Q: What does r2SCAN+rVV10 give for the etch step *RuCl3 + *Cl → RuCl4(g) (the Ru is an adatom, and takes Cl from the terrace) on Ru(0001) with its terrace covered by 4.0 Cl per nm² (in-plane supercell area: 1.01 nm2) (remark: not checked against measurements; a structure isn't fully relaxed; the open-shell product is less sure)?
A: The reaction energy (to the separated products) is 6.14 eV, the desorption energy of the gaseous product is 6.40 eV and the desorption energy of the gaseous product (from its lowest adsorbed form found) is 6.48 eV.

Q: What does RPBE//rev-vdW-DF2 give for the decomposition of surface-bound BCl₂ to surface-bound BCl and chlorine adatom on Rh(211) (remark: not checked against measurements)?
A: The reaction energy (each species adsorbed separately) is -1.38 eV.

Q: What does r2SCAN+rVV10//rev-vdW-DF2 give for the reaction CH3NH2* → CH3NH* + H* on Si-terminated NiSi2(111) (remark: not checked against measurements)?
A: The reaction energy (each species adsorbed separately) is -0.26 eV.

Q: What does HSE06-D3(BJ)//r2SCAN+rVV10 give for the reaction Mo(CO)6 → Mo(CO)5* + CO on amorphous Si₃N₄ with surface densities of 4.3 NH₂ and 4.3 NH per nm² (1.16 nm² periodic slab model) (remark: not checked against measurements; its edge-sharing tetrahedra may be unusually reactive; one patch of a glass that a learned potential made; the slab has a lower form)?
A: The reaction energy (from the separated reactants to the adsorbed products) is -0.56 eV, the reaction energy (from the separated reactants to the separated products) is -0.20 eV and the desorption energy of the gaseous product is 0.35 eV.

Task: estimate the rev-vdW-DF2 result for the reaction PhEt* + O* → cyclo[C(CHCH3)CHCHCHCHCH]* + OH* on Mo(111) (PhEt: ethylbenzene) (remark: not checked against measurements).
Answer: reaction energy (each species adsorbed separately) 0.09 eV

Task: estimate the optB88-vdW//rev-vdW-DF2 result for the reaction TiBr* + H* → Ti* + HBr* on Si-terminated C54-TiSi2(111) (remark: this method puts whole depositions too far uphill).
Answer: reaction energy (each species adsorbed separately) 2.26 eV

Task: estimate the rev-vdW-DF2//r2SCAN+rVV10 result for the ligand transfer F* + SiHCl(CH3)2 → Cl* + SiHF(CH3)2, which hands Cl to a top Ga atom (originally bonded to 3 F and 2 O) on fluorinated β-Ga₂O₃(010) with 11.6 F/nm² (in-plane supercell area: 1.37 nm2) (remark: not checked against measurements; the ligand ends on another atom; the surface is metastable, as it has a lower form).
Answer: reaction energy (from the separated reactants to the separated products) -0.69 eV

Q: What does optB88-vdW//rev-vdW-DF2 give for the carbon-depositing step CNH₂* → NH₂* + C* on aluminum-terminated Al₃Ta(110) (remark: not checked against measurements)?
A: The reaction energy (each species adsorbed separately) is -0.75 eV.

Task: estimate the optB88-vdW//rev-vdW-DF2 result for the surface reaction Mo(CO)₅(ad) → Mo(CO)₄(ad) + CO(ad) on Si-terminated MoSi₂(10-11) (hexagonal phase) (remark: this method puts whole depositions too far uphill; the surface itself rearranges).
Answer: reaction energy (each species adsorbed separately) -0.61 eV

Q: What does RPBE//rev-vdW-DF2 give for the decomposition of adsorbed SiH₂N(CH₃)₂ to adsorbed SiHN(CH₃)₂ and adsorbed H on silicon-terminated TiSi(210) (indexed with b < c < a) (remark: not checked against measurements)?
A: The reaction energy (each species adsorbed separately) is 0.14 eV.

Task: estimate the HSE06-D3(BJ)//r2SCAN+rVV10 result for the reaction [C2HN3]H* + RuO4 → [C2HN3]ORuO2(OH)* at a full inhibitor layer of 1,2,4-triazole (bound by triazole + OH* → C2H2N3* + H2O; 3.4 per nm²), less one molecule per cell, on non-crystalline SiO₂ with 4.1 surface OH groups per square nanometer (1.45 nm² periodic slab model) (remark: not checked against measurements; one patch of a glass that a learned potential made; the slab has a lower form).
Answer: reaction energy (from the separated reactants to the adsorbed products) -2.55 eV

Task: estimate the optB88-vdW//r2SCAN+rVV10 result for the reaction O-H* + MoO2Cl2 → O-MoO2Cl* + HCl at a full inhibitor layer of methanethiol (bound by MeSH + OH* → CH3S* + H2O; 4.5 per nm²), less one molecule per cell, on amorphous Al2O3 with 7.2 OH per nm² (1.11 nm² cell) (remark: not checked against measurements; one patch of a glass that a learned potential made; the separated products may be too high; the slab has a lower form).
Answer: reaction energy (from the separated reactants to the separated products) -0.33 eV

Task: estimate the r2SCAN+rVV10//rev-vdW-DF2 result for the reaction CHCHCHCHC* → CCHCHCHC* + H* on Al-terminated θ-CuAl2(001) (remark: not checked against measurements).
Answer: reaction energy (each species adsorbed separately) 0.23 eV

Q: What does HSE06-D3(BJ)//r2SCAN+rVV10 give for the reaction SiH3Me → SiH2Me* + H* (SiH3Me = methylsilane) on clean (100) surface of Si₀.₅Ge₀.₅ with p(2×2) ordering of buckled dimers (1.22 nm² periodic slab model) (remark: not checked against measurements; one random arrangement of the alloy)?
A: The reaction energy (from the separated reactants to the adsorbed products) is -2.04 eV.

Task: estimate the rev-vdW-DF2//r2SCAN+rVV10 result for the reaction [C4H9S]* + HfCl4 → Cl* + [C4H9S]HfCl3 at a full inhibitor layer of butanethiol (bound by BuSH + OH* → C4H9S* + H2O; 4.1 per nm²) on Mo native oxide, modeled as a-MoO₃ with 4.1 OH/nm² (1.46 nm² periodic slab model) (remark: not checked against measurements; one patch of a glass that a learned potential made; the separated products may be too high).
Answer: reaction energy (from the separated reactants to the separated products) 0.94 eV

Task: estimate the rev-vdW-DF2 result for ScI₃(a) → ScI₂(a) + I(a) on Al₃Sc(111)-Al/Sc (remark: this method puts whole depositions too far uphill).
Answer: reaction energy (each species adsorbed separately) 0.64 eV

Q: What does RPBE//r2SCAN+rVV10 give for the reaction RuO4 → RuO3* + O* on Ir (111), bare (1.02 nm² periodic slab model) (remark: not checked against measurements)?
A: The reaction energy (from the separated reactants to the adsorbed products) is -1.26 eV.

Q: What does RPBE//rev-vdW-DF2 give for the reaction CH2CHC* → CHCHC* + H* on Ni/Si-terminated NiSi(111) (remark: not checked against measurements)?
A: The reaction energy (each species adsorbed separately) is -0.19 eV.

Q: What does r2SCAN+rVV10//rev-vdW-DF2 give for the reaction Al(acac)* → Al* + acac* on Al/Co-terminated CoAl(110) (acac: acetylacetonate) (remark: this method puts whole depositions too far uphill; the slab's lower magnetic state isn't used)?
A: The reaction energy (each species adsorbed separately) is 0.79 eV.

Task: estimate the rev-vdW-DF2//r2SCAN+rVV10 result for the reaction OH* + Hhfac → hfac* + H2O (Hhfac = hexafluoroacetylacetone (enol)) on non-crystalline HfO₂ with 6.7 surface OH groups per square nanometer (1.19 nm² periodic slab model) (remark: not checked against measurements; one patch of a glass that a learned potential made).
Answer: reaction energy (from the separated reactants to the separated products, with the surface annealed) -0.73 eV

Task: estimate the RPBE//rev-vdW-DF2 result for the reaction CCCHCH(O)O* → CHCC* + HCOO* on W(110) (remark: not checked against measurements).
Answer: reaction energy (each species adsorbed separately) 0.16 eV

Q: What does r2SCAN+rVV10//rev-vdW-DF2 give for *NO → *N + *O on the mixed N/Ti-terminated TiN(100) surface (remark: not checked against measurements)?
A: The reaction energy (each species adsorbed separately) is -1.26 eV.

Task: estimate the r2SCAN on r2SCAN+rVV10 geometries result for the reaction La-O + NH3 → La-NH2 + H-O of one molecule with one La-O bond in a-LaAlO₃ (at a representative 2.45 Å La–O bond, with the attacked La coordinated by 6 O, and the leaving O by 1 Al and 3 La at 99°, 112° and 121° to that bond) (remark: the same calculation in r2SCAN+rVV10 missed its lab check on reaction energies; a learned potential made the glass; other bonds change too; the search is unsure in glasses with a metal; the attacked bond doesn't fully break).
Answer: reaction energy (from the free gas and the empty glass, negative if favourable) 1.97 eV

Task: estimate the r2SCAN+rVV10//rev-vdW-DF2 result for the reaction Pt(CH3C(O)CHC(CH2)O)(acac)* → Pt(acac)* + CH3C(O)CHC(CH2)O* on Si-terminated PtSi(011) (axes b < a < c) (acac: acetylacetonate) (remark: this method puts whole depositions too far uphill).
Answer: reaction energy (each species adsorbed separately) -1.36 eV